Simulation summary

compound, symmetry, case, method, computed band gap [eV], expt.
CaGaGe, "P6_3/mmc, No. 194", -, PBEsol, 0.00, -
C12H10I2ZnN2O4, "P-1, No. 2", -, GW (G0W0 from r2SCAN), 3.89, -
Ge2Te5, "C2/m, No. 12", -, HLE17, 0.37, -
AsCrZr, "Pnma, No. 62", on the lattice of ZrCrP, HISS, 0.00, -
AgCu2Ti, "Pmm2, No. 25", on the lattice of CoAgCu2, HSE06, 0.00, -
Ru3CoAl4, I4/mmm, -, HSEsol, 0.00, -
Ba2Nb5O9, "P4/mmm, No. 123", +2% biaxial strain in the (001) plane, r2SCAN+SOC, 0.00, -
Xe, Im-3m, -, HSE06+D3, 7.38, "Xe (solid): band gap 9.3 eV (solid, at zero pressure)"
COTe, "R3m, No. 160", at 2 GPa, HISS, 3.50, -
Mo3S6Se2W, "Imm2, No. 44", +5.4% shear strain between [001] and [100], HSE06, 1.19, -
C6H9N3S2, "P2_1, No. 4", -, r2SCAN+rVV10+SOC, 2.24, -
Fr9P2Sb, "Immm, No. 71", -, HISS, 0.61, -